Compound, Symmetry, System, Method, Remark, Result
BaCaGa4O8, Imm2, Ga vacancy, hybrid DFT (HSE06), -, triple donor level (3+/2+) above E_v 0.83 eV; triple donor level (3+/2+) below E_c 4.10 eV; double donor level (2+/1+) above E_v 1.17 eV; double donor level (2+/1+) below E_c 3.76 eV; transition level (1+/1-) above E_v 2.32 eV; transition level (1+/1-) below E_c 2.61 eV
Mn₅SiB₂, I4/mcm, isolated Nb impurity, DFT (r2SCAN), it replaces Mn, solution enthalpy at the solid solubility limit 0.69 eV; volume change 8.2 Å³ per solute atom; solute magnetic moment -0.2 μ_B
CsN₂H₅, Pnma, "phosphorus-on-nitrogen substitution, Wyckoff position 4c at (0.14, 0.25, 0.38)", r2SCAN with HSE06 band edges, -, "ZPL of the conduction-band-to-defect transition (initial charge state +1) 2.99 eV; Franck-Condon shift d_FC for capture of an electron by a center of charge +1 1.44 eV; ⟨ħω⟩ (e⁻ capture, initial q = +1) 51 meV; classical barrier for nonradiative electron capture in the +1 charge state 0.41 eV; luminescence peak if a centre of charge +1 captures an electron radiatively 1.55 eV; full width at half maximum of the emission band at 300 K for electron capture at charge +1 0.74 eV"
MgSiP₂, Pna2₁, "phosphorus vacancy, 4a (0.1, 0.15, 0.4)", r2SCAN with HSE06 band edges, further charges may be stable, "ZPL of the conduction-band-to-defect transition (initial charge state +1) 1.37 eV; Franck-Condon shift d_FC for capture of an electron by a center of charge +1 0.28 eV; ⟨ħω⟩ (e⁻ capture, initial q = +1) 34 meV; Huang–Rhys factor (lower bound) for electron capture in the +1 charge state 8.1; classical barrier for nonradiative electron capture in the +1 charge state 1.05 eV; luminescence peak if a centre of charge +1 captures an electron radiatively 1.09 eV"
W(S₀.₈₆₃₅Te₀.₁₃₆₅)₂, R3m, chemically disordered alloy, hybrid DFT (HSE06), -, calculated energy gap 1.63 eV
tetragonal trirutile Ta₂CrO₆ (001), -, "half a plane of CrO₂ termination above TaO₂, from the bulk band edges", hybrid DFT (HSE06), -, ionization potential 4.93 eV
CsCl-type AgLa (111), -, Ag termination above La, DFT (r2SCAN), -, work function 3.16 eV
Nd3BeCrS7, P63, "(10-10) surface, ending in Nd over S, S and BeS", DFT (r2SCAN), -, specific surface energy 0.91 J m-2
Li2Sn(OH)6·2H2O, P21/c, -, hybrid DFT (HSE06), -, calculated monolayer band gap 5.98 eV
ThGe2, Cmcm, "neutral Ge vacancy, site 4c at 0 0.75 0.25, Ge-rich", DFT (r2SCAN), -, ΔE_f 1.34 eV
Al₂La₄O₉, P2₁/c, "antisite lanthanum on the aluminum sublattice, Wyckoff position 4e at (0.15, 0.19, 0.62)", hybrid DFT (HSE06), -, transition level (2+/0) above E_v 0.97 eV; transition level (2+/0) below E_c 4.75 eV; acceptor level (0/1-) above E_v 5.05 eV; acceptor level (0/1-) below E_c 0.66 eV; double acceptor level (1-/2-) above E_v 5.47 eV; double acceptor level (1-/2-) below E_c 0.25 eV
Ti₀.₅Sn₀.₅S₂, Fd-3m, chemically disordered alloy, hybrid DFT (HSE06), -, calculated energy gap 1.27 eV
IrBaP (110), P2₁3, Ba termination above IrBaP, DFT (r2SCAN), -, directionally averaged tensile surface stress 0.5 N/m
PdP2, C2/c, "(100) surface, ending in P over Pd", DFT (r2SCAN), -, outward relaxation of surface P atoms relative to the slab center -0.29 Å
As₂SO₆, P2₁2₁2, "chlorine-on-oxygen substitution, Wyckoff position 4c at (0.12, 0.09, 0.37)", r2SCAN+rVV10 with HSE06 band edges, -, transition level (1+/1-) above E_v 2.38 eV; transition level (1+/1-) below E_c 3.41 eV
HfNiCuIn, F-43m, "(110) surface, ending in HfNiCuIn over HfNiCuIn", DFT (r2SCAN), -, work function 4.27 eV
Ti2ZnB2, Cmmm, "(010) surface, ending in Ti over B and, on the other side, ending in Zn over Ti", DFT (r2SCAN), -, γ_avg 2.02 J m-2; tensile surface stress averaged over both faces and all in-plane directions 2.4 N/m
RbOH (110), Cmc2₁, H termination above O, DFT (r2SCAN), -, outward relaxation of surface H atoms relative to the slab center 0.35 Å
ZnSiAsP, I2₁2₁2₁, oxygen-on-arsenic substitution, hybrid DFT (HSE06), -, transition level (1+/1-) above E_v 1.14 eV; transition level (1+/1-) below E_c 0.67 eV
BeCu₂GeS₄ (001), I-42m, half a plane of Cu termination above 2 S, DFT (r2SCAN), -, directionally averaged tensile surface stress -0.6 N/m
Cs2NaAlP2, Ibam, -, r2SCAN+rVV10, -, volume 28.4 Å^3/atom
AlIn₇As₈, F-43m, hydrogen interstitial defect, r2SCAN+rVV10 with HSE06 band edges, further charges may be stable, transition level (1+/1-) above E_v 0.69 eV; transition level (1+/1-) below E_c 0.01 eV
AlBeLa₃S₇, P6₃, nickel-on-aluminum substitution, hybrid DFT (HSE06), -, triple acceptor level (2-/3-) above E_v 2.64 eV; triple acceptor level (2-/3-) below E_c 0.37 eV
monoclinic HfO2, P21/c, Mg on Hf's site next to Sc on Hf's site, hybrid DFT (HSE06), the host may rearrange around Mg_Hf–Sc_Hf(+2); the host may rearrange around Mg_Hf(+1); the host may rearrange around Sc_Hf(+1), pairing energy for Mg_Hf¹⁺ + Sc_Hf¹⁺ -> (Mg_Hf–Sc_Hf)²⁺ (> 0 is attractive) 0.68 eV
Mg₂Ge₃O₈, C2/m, "chlorine-on-oxygen substitution, 4i site at (0.39, 0, 0.6)", r2SCAN with HSE06 band edges, further charges may be stable, number of unpaired spins in charge state +1 0.00; number of unpaired spins in charge state 0 1
Na2PbI4, Cmmm, "Mg on Na's site, in the growth that favours it most", r2SCAN+rVV10 with HSE06 band edges, further charges may be stable, formation energy E_f of the defect with charge +1 for a Fermi level at the top of the valence band -1.30 eV
sillenite Bi₁₂SiO₂₀ (100), -, "2 O termination above 4 Bi, from the bulk band edges", DFT (r2SCAN), -, electron affinity (EA) 2.64 eV
RhLa₂, P-3m1, -, r2SCAN+rVV10, -, area-normalized exfoliation energy 55.0 meV/Å²; energy of exfoliation 274 meV/atom; exfoliation energy for a more favorable stacking order 60.8 meV/Å²; monolayer DOS at E_F 0.86 per eV per atom; monolayer WF 2.75 eV
MnSrF₄ (112), I4₁/a, F termination above 2 F, r2SCAN+U, -, specific surface energy 0.47 J m-2
chalcopyrite AgGaS2, I-42d, "(110) surface, ending in S over AgGa, from the bulk band edges", DFT (r2SCAN), -, ionization potential 6.07 eV
LiClO₄·3H₂O (10-10), P6₃mc, 2 O termination above ClOH₂, r2SCAN+rVV10, -, energy of occupied surface states above the valence band maximum 0.26 eV; directionally averaged tensile surface stress 0.3 N/m
SrRh2F11, I4/mcm, "(112) surface, ending in F over 2 F, 2 F and Rh, from the bulk band edges", DFT (r2SCAN), -, ionization potential 8.00 eV